Simulation summary

Calculations on polar orthorhombic (Pca21) HfO2 with Al on 12.5% of the cation sites and Ta on 12.5% of the cation sites (at zero stress, single quasirandom Hf24Al4Ta4O64 supercell without domain walls, tensor axes: 1 long axis, 3 along P (P = 0 in fluorite)) with r²SCAN+rVV10 (remark: not checked against measurements) yield an elastic constant C44 of 79 GPa, an elastic constant C55 of 49 GPa and an elastic constant C66 of 100 GPa. With r²SCAN+rVV10, we obtain for polar orthorhombic (Pca21) HfO2 with La on 6.25% of the cation sites and Ta on 6.25% of the cation sites ((001) film with ε_xx = ε_yy = 0% in the film plane, one quasirandom Hf28La2Ta2O64 supercell, monodomain, index 1 for the long axis, index 3 for the polarization direction relative to fluorite) (remark: not checked against measurements) an elastic constant C44 of 93 GPa, an elastic constant C55 of 89 GPa and an elastic constant C66 of 129 GPa. With PBEsol, we obtain for Sc-substituted polar orthorhombic HfO2 with Sc on 6.25% of cation sites and 1.56% of the O sites vacant to compensate it ((111) film with ε_xx = ε_yy = -1% in the film plane, one quasirandom Hf30Sc2O63 supercell, monodomain, index 1 for the long axis, index 3 for the polarization direction relative to fluorite) (remark: not checked against measurements) an elastic constant C44 of 86 GPa, an elastic constant C55 of 90 GPa and an elastic constant C66 of 127 GPa. With r2SCAN, we obtain for Sc-substituted polar orthorhombic ZrO2 with Sc on 6.25% of cation sites and 1.56% of the O sites vacant to compensate it ((111) film with ε_xx = ε_yy = +1% in the film plane, one quasirandom Zr30Sc2O63 supercell, monodomain, index 1 for the long axis, index 3 for the polarization direction relative to fluorite) (remark: not checked against measurements) an elastic constant C44 of 76 GPa, an elastic constant C55 of 66 GPa and an elastic constant C66 of 102 GPa. Calculations on polar orthorhombic (Pca21) ZrO2 with K on 6.25% of the cation sites and compensating vacancies on 4.69% of the O sites (stress-free, one quasi-random Zr30K2O61 cell, single domain, axis 1 the long one and 3 along the polarization as counted from fluorite) with r2SCAN (remark: not checked against measurements; a more distorted form of the stress-free polar phase is lower) yield an elastic constant C44 of 75 GPa, an elastic constant C55 of 70 GPa and an elastic constant C66 of 94 GPa. With PBEsol, we obtain for polar orthorhombic (Pca21) HfO2 with La on 6.25% of the cation sites and Nb on 6.25% of the cation sites ((001) film with ε_xx = ε_yy = 0% in the film plane, one quasirandom Hf28La2Nb2O64 supercell, monodomain, index 1 for the long axis, index 3 for the polarization direction relative to fluorite) (remark: not checked against measurements) an elastic constant C44 of 85 GPa, an elastic constant C55 of 81 GPa and an elastic constant C66 of 120 GPa. With LDA, we obtain for polar orthorhombic (Pca21) HfO2 with Si on 6.25% of the cation sites ((111) film at +1% biaxial strain, one quasi-random Hf30Si2O64 cell, single domain, axis 1 the long one and 3 along the polarization as counted from fluorite) (remark: not checked against measurements) an elastic constant C44 of 87 GPa, an elastic constant C55 of 51 GPa and an elastic constant C66 of 102 GPa. Calculations on polar orthorhombic (Pca21) ZrO2 with Y on 6.25% of the cation sites and compensating vacancies on 1.56% of the O sites ((111) film at 0% biaxial strain, one quasi-random Zr30Y2O63 cell, single domain, axis 1 the long one and 3 along the polarization as counted from fluorite) with r²SCAN+rVV10 (remark: not checked against measurements) yield an elastic constant C44 of 81 GPa, an elastic constant C55 of 77 GPa and an elastic constant C66 of 111 GPa. With LDA, we obtain for Ba-substituted polar orthorhombic Hf0.5Zr0.5O2 with Ba on 6.25% of cation sites and 3.12% of the O sites vacant to compensate it (at zero stress, single quasirandom Hf15Zr15Ba2O62 supercell without domain walls, tensor axes: 1 long axis, 3 along P (P = 0 in fluorite)) (remark: not checked against measurements) an elastic constant C44 of 86 GPa, an elastic constant C55 of 83 GPa and an elastic constant C66 of 108 GPa. Calculations on Be-substituted polar orthorhombic HfO2 with Be on 3.12% of cation sites and 1.56% of the O sites vacant to compensate it ((001) film with ε_xx = ε_yy = 0% in the film plane, one quasirandom Hf31BeO63 supercell, monodomain, index 1 for the long axis, index 3 for the polarization direction relative to fluorite) with LDA (remark: not checked against measurements) yield an elastic constant C44 of 90 GPa, an elastic constant C55 of 91 GPa and an elastic constant C66 of 131 GPa. Calculations on polar orthorhombic (Pca21) ZrO2 with Al on 6.25% of the cation sites, Ge on 3.12% of the cation sites and compensating vacancies on 1.56% of the O sites (stress-free, one quasi-random Zr29Al2GeO63 cell, single domain, axis 1 the long one and 3 along the polarization as counted from fluorite) with r²SCAN+rVV10 (remark: not checked against measurements; the polar phase is strongly distorted) yield an elastic constant C44 of 69 GPa, an elastic constant C55 of 41 GPa and an elastic constant C66 of 79 GPa. With LDA, we obtain for Ba-substituted polar orthorhombic Hf0.5Zr0.5O2 with Ba on 3.12% of cation sites and 1.56% of the O sites vacant to compensate it ((001) film with ε_xx = ε_yy = +3% in the film plane, one quasirandom Zr16Hf15BaO63 supercell, monodomain, index 1 for the long axis, index 3 for the polarization direction relative to fluorite) (remark: not checked against measurements) an elastic constant C44 of 80 GPa, an elastic constant C55 of 62 GPa and an elastic constant C66 of 91 GPa. Calculations on polar orthorhombic (Pca21) HfO2 with Sn on 12.5% of the cation sites (stress-free, one quasi-random Hf28Sn4O64 cell, single domain, axis 1 the long one and 3 along the polarization as counted from fluorite) with PBEsol (remark: not checked against measurements) yield an elastic constant C44 of 89 GPa, an elastic constant C55 of 81 GPa and an elastic constant C66 of 126 GPa. With HSE06, we obtain for 6.25% Ce-substituted polar orthorhombic HfO2 (Pca21) with layer-by-layer dopant filling of adjacent cation planes normal to b (fully relaxed Hf30Ce2O64 supercell, single-domain, x_1 along the long axis and x_3 along P, with P referenced to fluorite) (remark: not checked against measurements) an elastic constant C44 of 96 GPa, an elastic constant C55 of 87 GPa and an elastic constant C66 of 128 GPa. With LDA, we obtain for polar orthorhombic (Pca21) ZrO2 with Gd on 12.5% of the cation sites and compensating vacancies on 3.12% of the O sites ((001) film at 0% biaxial strain, one quasi-random Zr28Gd4O62 cell, single domain, axis 1 the long one and 3 along the polarization as counted from fluorite) (remark: not checked against measurements; a more distorted form of the stress-free polar phase is lower) an elastic constant C44 of 65 GPa, an elastic constant C55 of 64 GPa and an elastic constant C66 of 96 GPa. With HSE06, we obtain for Y–Ga co-doped polar o-phase ZrO2 (Pca2_1) with Y on 6.25% and Ga on 6.25% of cation sites, compensated by vacancies on 3.12% of O sites (at zero stress, single quasirandom Zr28Y2Ga2O62 supercell without domain walls, tensor axes: 1 long axis, 3 along P (P = 0 in fluorite)) (remark: not checked against measurements; the polar phase is strongly distorted) an elastic constant C44 of 68 GPa, an elastic constant C55 of 53 GPa and an elastic constant C66 of 90 GPa. With HSE06, we obtain for Gd–Sc co-doped polar o-phase HfO2 (Pca2_1) with Gd on 3.12% and Sc on 3.12% of cation sites, compensated by vacancies on 1.56% of O sites (at zero stress, single quasirandom Hf30GdScO63 supercell without domain walls, tensor axes: 1 long axis, 3 along P (P = 0 in fluorite)) (remark: not checked against measurements) an elastic constant C44 of 92 GPa, an elastic constant C55 of 82 GPa and an elastic constant C66 of 122 GPa. Calculations on polar orthorhombic (Pca21) ZrO2 with Gd on 6.25% of the cation sites and compensating vacancies on 1.56% of the O sites ((001) film at +1% biaxial strain, one quasi-random Zr30Gd2O63 cell, single domain, axis 1 the long one and 3 along the polarization as counted from fluorite) with r2SCAN (remark: not checked against measurements) yield an elastic constant C44 of 73 GPa, an elastic constant C55 of 65 GPa and an elastic constant C66 of 96 GPa. With LDA, we obtain for polar orthorhombic (Pca21) Hf0.25Zr0.75O2 with uncompensated vacancies on 1.56% of the O sites (stress-free, one quasi-random Zr24Hf8O63 cell, single domain, axis 1 the long one and 3 along the polarization as counted from fluorite) (remark: not checked against measurements) an elastic constant C44 of 89 GPa, an elastic constant C55 of 96 GPa and an elastic constant C66 of 134 GPa. With PBEsol, we obtain for polar orthorhombic (Pca21) ZrO2 with Y on 3.12% of the cation sites, Sc on 3.12% of the cation sites and compensating vacancies on 1.56% of the O sites (stress-free, one quasi-random Zr30YScO63 cell, single domain, axis 1 the long one and 3 along the polarization as counted from fluorite) (remark: not checked against measurements) an elastic constant C44 of 76 GPa, an elastic constant C55 of 76 GPa and an elastic constant C66 of 109 GPa. With LDA, we obtain for Al–Sc co-doped polar o-phase ZrO2 (Pca2_1) with Al on 3.12% and Sc on 3.12% of cation sites, compensated by vacancies on 1.56% of O sites (at zero stress, single quasirandom Zr30AlScO63 supercell without domain walls, tensor axes: 1 long axis, 3 along P (P = 0 in fluorite)) (remark: not checked against measurements) an elastic constant C44 of 71 GPa, an elastic constant C55 of 76 GPa and an elastic constant C66 of 113 GPa. Calculations on polar orthorhombic HfO2 with Ti substituting for 6.25% of the cations ((001) film with ε_xx = ε_yy = -3% in the film plane, one quasirandom Hf30Ti2O64 supercell, monodomain, index 1 for the long axis, index 3 for the polarization direction relative to fluorite) with r2SCAN (remark: not checked against measurements) yield an elastic constant C44 of 100 GPa, an elastic constant C55 of 110 GPa and an elastic constant C66 of 164 GPa. With PBEsol, we obtain for polar orthorhombic Hf0.5Zr0.5O2 with Ge substituting for 6.25% of the cations ((111) film with ε_xx = ε_yy = +2% in the film plane, one quasirandom Hf15Zr15Ge2O64 supercell, monodomain, index 1 for the long axis, index 3 for the polarization direction relative to fluorite) (remark: not checked against measurements) an elastic constant C44 of 74 GPa, an elastic constant C55 of 24 GPa and an elastic constant C66 of 84 GPa. With r2SCAN, we obtain for ZrO2:(Gd,F) in the polar Pca2₁ phase, 3.12% cation-site Gd and 1.56% anion-site F (at zero stress, single quasirandom Zr31GdO63F supercell without domain walls, tensor axes: 1 long axis, 3 along P (P = 0 in fluorite)) (remark: not checked against measurements) an elastic constant C44 of 84 GPa, an elastic constant C55 of 81 GPa and an elastic constant C66 of 117 GPa.